At the SevenNet-l3i5 (machine-learned potential) level, the (11-20) InAl3P2Sb2 surface [No. 156] (film 4.2 angstroms in thickness) shows a surface energy of 0.47 J/m².
According to EAM (force field), the (110) Fe3Ni4 surface [No. 71] (film 10.1 angstroms in thickness) has a surface energy of 1.69 J/m².
According to PBEsol, the (110) LiLuNiGe surface [No. 216] (film 4.3 angstroms in thickness) has a surface energy of 1.15 J/m².
According to r2SCAN+SOC, the (11-20) Ta4C2SbAs surface [No. 187] (film 8.3 angstroms in thickness) (remark: doubtful: it includes the strain energy of another functional's geometry) has a surface energy of 2.14 J/m².
According to PBEsol, the (100) WPtNi2 surface [No. 119] (film 7.3 angstroms in thickness) has a surface energy of 2.94 J/m².
According to MACE-MPA-0 (machine-learned potential), the (111) L12 Co3Pd surface (film 6.2 angstroms in thickness) has a surface energy of 1.80 J/m².
At the SevenNet-0 (machine-learned potential) level, the (11-20) surface of Cs2K2CdP2 [R-3m] (8.6 Å film) shows a surface energy of 0.18 J/m².
At the PET-MAD-S 1.6 (machine-learned potential) level, the (101) IrPtSn4 surface [No. 123] (film 14.8 angstroms in thickness) shows a surface energy of 0.79 J/m².
At the PBEsol level, the (110) TaVW4 surface [No. 123] (film 6.7 angstroms in thickness) shows a surface energy of 3.47 J/m².
According to PET-OMAD-S (machine-learned potential), the (010) ordered In0.5Ga0.5N surface [No. 26] (film 11.6 angstroms in thickness) has a surface energy of 1.47 J/m².
According to LDA, the (110) MnAuCuAl surface [No. 216] (film 8.6 angstroms in thickness) (remark: doubtful: it includes the strain energy of another functional's geometry) has a surface energy of 1.87 J/m².
According to HISS, the (11-20) surface of RbMgRhCl6 [P312] (12.5 Å film) (remark: doubtful: it includes the strain energy of another functional's geometry) has a surface energy of 0.35 J/m².
According to MACE-MPA-0 (machine-learned potential), the (10-10) Pt2In3 surface [No. 164] (film 7.9 angstroms in thickness) has a surface energy of 0.96 J/m².
At the r2SCAN level, the (0001) surface plane of Fe3Si (triiron silicide) [No. 194] (film 8.1 angstroms in thickness) (remark: doubtful) shows a surface energy of 1.89 J/m².
According to rev-vdW-DF2, the (111) PuRh3 surface [No. 221] (film 6.8 angstroms in thickness) (remark: doubtful: it includes the strain energy of another functional's geometry) has a surface energy of 2.20 J/m².
According to r2SCAN+D3(BJ)-ATM, the (101) surface plane of NaAlH4 (sodium tetrahydroaluminate) [No. 88] (film 9.0 angstroms in thickness) has a surface energy of 0.33 J/m².
According to r2SCAN, the (11-20) NiCu3 surface [No. 187] (film 6.2 angstroms in thickness) (remark: doubtful: it includes the strain energy of another functional's geometry) has a surface energy of 1.96 J/m².
At the PBEsol level, the (100) Mg5Sc3 surface [No. 139] (film 10.0 angstroms in thickness) shows a surface energy of 1.05 J/m².
At the r2SCAN level, the (110) wolframite-type magnesium molybdate surface (film 3.6 angstroms in thickness) shows a surface energy of 0.65 J/m².
At the r2SCAN+D3(BJ) level, the (10-10) surface of Rb2AuCl [R-3m] (6.8 Å film) shows a surface energy of 0.39 J/m².
At the rMS-RPBEl level, the (010) surface of RaN2 [C2/c] (6.7 Å film) (remark: doubtful: it includes the strain energy of another functional's geometry) shows a surface energy of 0.39 J/m².
At the PBEsol level, the (100) ScAl2Si surface [No. 119] (film 3.9 angstroms in thickness) shows a surface energy of 1.38 J/m².
At the r2SCAN level, the (11-20) Ni3Au2CuSn6 surface [No. 162] (film 3.5 angstroms in thickness) shows a surface energy of 0.87 J/m².
At the PBEsol level, the (001) Ti2NbPt3 surface [No. 74] (film 11.8 angstroms in thickness) shows a surface energy of 2.61 J/m².